Computed values

[r²SCAN] zirconium dioxide [No. 12]: formation energy per atom = -3.65 eV per atom [experiment: ZrO2 (phase not stated): formation enthalpy = -1080 kJ/mol (298 K)]
[r²SCAN] Na2HgCdF6 [No. 14]: formation energy per atom = -2.38 eV per atom
[r²SCAN] Ti2Mn [No. 63]: formation energy per atom = -0.06 eV per atom
[r²SCAN] NbNi2B2 [I4/mmm]: formation energy per atom = -0.55 eV per atom